First-principles data

According to r²SCAN + transition-state theory, H interstitial in amorphous Ga₂O₃ (structure 8, 180 atoms per cell) (remark: a learned potential made the glass; the activation energy is too high, to judge by measurements) has a log10 D (cm²/s) at 100 °C, q = +1 of -18.3, a log10 D (cm²/s) at 200 °C, q = +1 of -14.7, a log10 D (cm²/s) at 300 °C, q = +1 of -12.4 and a log10 D (cm²/s) at 400 °C, q = +1 of -10.8. At the HISS + transition-state theory with r²SCAN prefactors level, H interstitial in amorphous Sn-Zn-O (Sn:Zn = 1:2) (structure 2, 154 atoms per cell) (remark: a learned potential made the glass; the activation energy is too high, to judge by measurements on In-Ga-Zn oxides) shows a log10 of the defect diffusion coefficient in cm²/s at 100 °C, with the Fermi level at the CBM and trapping at charge -1 of -21.3, a log10 of the defect diffusion coefficient in cm²/s at 200 °C, with the Fermi level at the CBM and trapping at charge -1 of -16.8, a log10 of the defect diffusion coefficient in cm²/s at 300 °C, with the Fermi level at the CBM and trapping at charge -1 of -13.8 and a log10 of the defect diffusion coefficient in cm²/s at 400 °C, with the Fermi level at the CBM and trapping at charge -1 of -11.7. According to HISS + transition-state theory with r²SCAN prefactors, an O vacancy in amorphous In-Zn oxide (In:Zn = 1:5) (150-atom sample no. 4) (remark: a learned potential made the glass; not checked against measurements) has a log10 D (cm²/s) at 100 °C, q = +2 of -17.5. According to r²SCAN + transition-state theory, interstitial H in amorphous InGaZnO4 (cooled at 270 K/ps) (168-atom sample no. 4) (remark: a learned potential made the glass; the activation energy is too high, to judge by measurements) has a log10 D (cm²/s) at 100 °C, q = +1 of -19.3 and a log10 D (cm²/s) at 200 °C, q = +1 of -15.7. At the HSE06 (relaxed in HSE06) + transition-state theory with r²SCAN prefactors level, interstitial H in amorphous In-Ga-Sn oxide (In:Ga:Sn = 4:1:1) (155-atom sample no. 4) (remark: a learned potential made the glass; the activation energy is too high, to judge by measurements on In-Ga-Zn oxides) shows a log10 D (cm²/s) at 100 °C, q = +1 of -20.8, a log10 D (cm²/s) at 200 °C, q = +1 of -16.5, a log10 D (cm²/s) at 300 °C, q = +1 of -13.7 and a log10 D (cm²/s) at 400 °C, q = +1 of -11.8. At the DD-PBE0 + transition-state theory with r²SCAN prefactors level, an O vacancy in amorphous In-Ga-Zn oxide (In:Ga:Zn = 1:1:4) (156-atom sample no. 4) (remark: a learned potential made the glass; not checked against measurements; corrected for the glass's own relaxation) shows a log10 D (cm²/s) at 100 °C, q = +2 of -20.2, a log10 D (cm²/s) at 200 °C, q = +2 of -16.2 and a log10 D (cm²/s) at 300 °C, q = +2 of -13.7. According to HSE06 + transition-state theory with r²SCAN prefactors, interstitial H in amorphous In-Si oxide (In:Si = 5:1) (155-atom sample no. 1) (remark: a learned potential made the glass; the activation energy is too high, to judge by measurements on In-Ga-Zn oxides) has a log10 D (cm²/s) at 100 °C, q = +1 of -16.7, a log10 D (cm²/s) at 200 °C, q = +1 of -13.6, a log10 D (cm²/s) at 300 °C, q = +1 of -11.6 and a log10 D (cm²/s) at 400 °C, q = +1 of -10.2. According to DD-PBE0 + transition-state theory with r²SCAN prefactors, interstitial H in amorphous In-Zn oxide (In:Zn = 1:2) (mean over samples) (remark: a learned potential made the glass; the activation energy is too high, to judge by measurements) has a log10 D (cm²/s) at 100 °C, q = +1 of -17.1, a log10 D (cm²/s) at 200 °C, q = +1 of -13.7, a log10 D (cm²/s) at 300 °C, q = +1 of -11.5 and a log10 D (cm²/s) at 400 °C, q = +1 of -10.0.